reaction Ru(C2H5)Cp(CO)2* → Ru(cyclo[CCHCHCHCH])(C2H5)(CO)2* + H* on Ru(10-15) precovered with 4.1 C2H5 per nm², cell cross-section 1.69 nm^2 / rev-vdW-DF2 (remark: the barrier may be far too high, as the path may not begin at the reactant's lowest pose) / d(C–H) at the transition state for the bond being cleaved: 1.49 angstrom / magnitude of the TS imaginary frequency with the slab atoms held fixed: 768 1/cm / net Bader charge of the adsorbate at the transition state: -1.06 e / ZPE correction to Ea,fwd: -0.11 eV